[rev-vdW-DF2] H atom transfer from adsorbed SiH2F2 to the Si-terminated Mo5Si3(110) surface, leaving SiHF2* (remark: the barrier may be too low, as DFT didn't follow the whole path; it probably has a faster way to split): d(Si–H) at the transition state for the bond being cleaved = 2.00 Å, ν‡ (magnitude of the imaginary frequency, fixed slab) = 25 cm^-1, total net Bader charge of the adsorbed species in the TS geometry = -0.54 e, zero-point vibrational energy correction to the forward reaction barrier = -0.04 eV
[rev-vdW-DF2] the reaction Si3H8* + Cl* → SiH3SiH2SiH2* + HCl* on Ru/Si-terminated CsCl-type RuSi(110) precovered with 7.2 Cl per nm², 0.97 nm² cell (remark: the barrier may be too high, as the path starts above the reactants' lowest state; the layer rearranges into a higher form than its reference, and a lower one may exist; the barrier may be too low, as DFT didn't follow the whole path): d(Si–H) at the transition state for the bond being cleaved = 1.90 Å, H–Cl distance in the transition state, forming bond = 1.52 Å, ν‡ (magnitude of the imaginary frequency, fixed slab) = 396 cm^-1, total net Bader charge of the adsorbed species in the TS geometry = 0.00 e, zero-point vibrational energy correction to the forward reaction barrier = -0.05 eV
[rev-vdW-DF2] the reaction SiH2I2* → SiHI2* + H* on Si-terminated PtSi(011) (axes b < a < c) precovered with 3.8 CH2CHCH2 per nm², 1.58 nm² cell (remark: the barrier may be too high, as the path starts above the reactants' lowest state; the layer rearranges into a higher form than its reference, and a lower one may exist): d(Si–H) at the transition state for the bond being cleaved = 1.72 Å, ν‡ (magnitude of the imaginary frequency, fixed slab) = 419 cm^-1, total net Bader charge of the adsorbed species in the TS geometry = -0.21 e, zero-point vibrational energy correction to the forward reaction barrier = -0.13 eV
[rev-vdW-DF2] SiHCl2* → SiCl2* + H* on Si-terminated HfSi(210) (b < c < a): d(Si–H) at the transition state for the bond being cleaved = 2.00 Å, ν‡ (magnitude of the imaginary frequency, fixed slab) = 729 cm^-1, total net Bader charge of the adsorbed species in the TS geometry = -0.77 e, zero-point vibrational energy correction to the forward reaction barrier = -0.08 eV
[rev-vdW-DF2] the reaction Si3H8* → SiH3SiHSiH3* + H* on Si-terminated NiSi2(111) precovered with 1.7 PF3 per nm², 1.15 nm² cell: d(Si–H) at the transition state for the bond being cleaved = 1.69 Å, ν‡ (magnitude of the imaginary frequency, fixed slab) = 316 cm^-1, total net Bader charge of the adsorbed species in the TS geometry = -0.16 e, zero-point vibrational energy correction to the forward reaction barrier = -0.07 eV
[rev-vdW-DF2] dissociation of adsorbed SiH4 into adsorbed SiH3 and H on CO-precovered Ni/Si-terminated NiSi(111) (8.6 CO/nm²), surface cell area 1.16 nm² (remark: the surface itself rearranges; the layer rearranges into a higher form than its reference, and a lower one may exist; the barrier may be too low, as DFT didn't follow the whole path): d(Si–H) at the transition state for the bond being cleaved = 1.94 Å, ν‡ (magnitude of the imaginary frequency, fixed slab) = 271 cm^-1, total net Bader charge of the adsorbed species in the TS geometry = 0.11 e, zero-point vibrational energy correction to the forward reaction barrier = -0.03 eV
[rev-vdW-DF2] SiH3CH3* → SiH2CH3* + H* over Si-terminated CoSi2(111) in the presence of 1.3 iPr-amd per nm², 1.49 nm² cell, iPr-amd: N,N'-diisopropylacetamidinate: d(Si–H) at the transition state for the bond being cleaved = 1.57 Å, ν‡ (magnitude of the imaginary frequency, fixed slab) = 106 cm^-1, total net Bader charge of the adsorbed species in the TS geometry = -0.03 e, zero-point vibrational energy correction to the forward reaction barrier = -0.04 eV
[rev-vdW-DF2] the reaction SiHCl3* → SiCl3* + H* on Si-terminated MnP-type RhSi(011) (axes b < a < c) precovered with 12.6 Si per nm², 1.58 nm² cell (remark: the search may have missed a lower arrangement of the layer): d(Si–H) at the transition state for the bond being cleaved = 1.60 Å, ν‡ (magnitude of the imaginary frequency, fixed slab) = 109 cm^-1, total net Bader charge of the adsorbed species in the TS geometry = -0.31 e, zero-point vibrational energy correction to the forward reaction barrier = -0.07 eV
[rev-vdW-DF2] dissociation of adsorbed SiH3CH3 into adsorbed SiH2CH3 and H on CH2CHCH2-precovered Co/Si-terminated CoSi(100) (3.4 CH2CHCH2/nm²), surface cell area 1.17 nm² (remark: the barrier may be too high, as the path starts above the reactants' lowest state; the layer rearranges into a higher form than its reference, and a lower one may exist): d(Si–H) at the transition state for the bond being cleaved = 2.57 Å, ν‡ (magnitude of the imaginary frequency, fixed slab) = 427 cm^-1, total net Bader charge of the adsorbed species in the TS geometry = -0.24 e, zero-point vibrational energy correction to the forward reaction barrier = -0.08 eV
[rev-vdW-DF2] the reaction SiH(CH3)3* → Si(CH3)3* + H* on Ru(0001) precovered with 9.8 O per nm², 1.02 nm² cell: d(Si–H) at the transition state for the bond being cleaved = 2.00 Å, ν‡ (magnitude of the imaginary frequency, fixed slab) = 272 cm^-1, total net Bader charge of the adsorbed species in the TS geometry = 0.25 e, zero-point vibrational energy correction to the forward reaction barrier = -0.04 eV
[rev-vdW-DF2] TiSi2(131) surface step SiH4(ad) → SiH3(ad) + H(ad) (Strukturbericht C54, Si/Ti-terminated, cell edges a < b < c): d(Si–H) at the transition state for the bond being cleaved = 2.00 Å, ν‡ (magnitude of the imaginary frequency, fixed slab) = 585 cm^-1, total net Bader charge of the adsorbed species in the TS geometry = -0.70 e, zero-point vibrational energy correction to the forward reaction barrier = -0.07 eV
[rev-vdW-DF2] SiH3Cl* dissociation to SiH2Cl* + H* on the (112) face of Si-terminated tetragonal MoSi2 carrying 4.0 PF3 per nm², surface cell area 1.24 nm² (remark: the layer has a lower arrangement that the search missed; the search may have missed a lower arrangement of the layer): d(Si–H) at the transition state for the bond being cleaved = 1.58 Å, ν‡ (magnitude of the imaginary frequency, fixed slab) = 42 cm^-1, total net Bader charge of the adsorbed species in the TS geometry = -0.15 e, zero-point vibrational energy correction to the forward reaction barrier = -0.04 eV